Computed values

3R-CuRhO2, element: Cu; PBEsol, harmonic; one-dimensional root mean square displacement of copper atoms at 298 K (PBEsol): 0.112 Å